First-principles data

compound, case, theory, remark, result
gaseous Mn(allyl)⁻, "sextet, anion of: (allyl)manganese", ωB97X-D3(BJ), -, shortest Mn–C bond length (central atom to ligand) 2.604 Å; longest centre–ligand distance r_max(Mn–C) 2.652 Å
gaseous Mn(EtCp)2, -, PBE0-D3(BJ), a ground state's spin is unsure, "shortest Mn-C distance, centre to ligand 2.065 Å; longest Mn–C distance from central atom to ligand 2.164 Å; partial charge on the central Mn from IAO population analysis 0.84 e; Bader charge of the central Mn atom 0.93 e"
gaseous Mn(MeCp), name: (methylcyclopentadienyl)manganese, ωB97X-D3(BJ), -, shortest Mn–C bond length (central atom to ligand) 2.384 Å; longest centre–ligand distance r_max(Mn–C) 2.402 Å
gaseous Mn(MeCp)(CO)3, -, PBE0-D3(BJ), -, "shortest Mn-C distance, centre to ligand 1.776 Å; longest Mn–C distance from central atom to ligand 2.151 Å; partial charge on the central Mn from IAO population analysis 0.56 e; Bader charge of the central Mn atom 0.94 e"
gaseous Mn(allyl)2⁻, "quintet, anion of: bis(allyl)manganese", ωB97X-D3(BJ), a ground state's spin is unsure, shortest Mn–C bond length (central atom to ligand) 2.066 Å; longest centre–ligand distance r_max(Mn–C) 2.381 Å; allyl-Mn-allyl angle 156 degrees
gaseous Mn(MeCp)(CO)2⁻, "doublet, anion of: dicarbonyl(methylcyclopentadienyl)manganese", ωB97X-D3(BJ), -, shortest Mn–C bond length (central atom to ligand) 1.761 Å; longest centre–ligand distance r_max(Mn–C) 2.220 Å; bond angle ∠(C–Mn–C) 89 degrees; smallest C-Mn-MeCp angle 135 degrees; largest C-Mn-MeCp angle 136 degrees
gaseous Mn(MeCp)(CO)⁺, "sextet, cation of: carbonyl(methylcyclopentadienyl)manganese", ωB97X-D3(BJ), -, shortest Mn–C bond length (central atom to ligand) 2.159 Å; longest centre–ligand distance r_max(Mn–C) 2.271 Å; C-Mn-MeCp angle 179 degrees
gaseous MnCp(CO)2(NH3), -, PBE0-D3(BJ), -, "shortest Mn-C distance, centre to ligand 1.762 Å; longest Mn–C distance from central atom to ligand 2.161 Å; Mn-N bond length (central atom to ligand) 2.073 Å; partial charge on the central Mn from IAO population analysis 0.60 e; Bader charge of the central Mn atom 0.97 e"
gaseous MnCp(CO)2(PH3), -, PBE0-D3(BJ), -, "shortest Mn-C distance, centre to ligand 1.764 Å; longest Mn–C distance from central atom to ligand 2.134 Å; Mn-P bond length (central atom to ligand) 2.171 Å; partial charge on the central Mn from IAO population analysis 0.46 e; Bader charge of the central Mn atom 0.82 e"
gaseous Mn(EtCp), name: (ethylcyclopentadienyl)manganese, ωB97X-D3(BJ), -, shortest Mn–C bond length (central atom to ligand) 2.385 Å; longest centre–ligand distance r_max(Mn–C) 2.395 Å
gaseous MnMe(CO)2, name: dicarbonyl(methyl)manganese, ωB97X-D3(BJ), -, shortest Mn–C bond length (central atom to ligand) 2.042 Å; longest centre–ligand distance r_max(Mn–C) 2.061 Å; minimum C-Mn-C angle 94 degrees; θ_max(C–Mn–C) 133 degrees